{"formula": "monoclinic Ta4ReTe10", "sg": "#8", "case": "-2% biaxial strain in the (001) plane", "xc": "r2SCAN", "calculated bandgap [eV]": 0.00}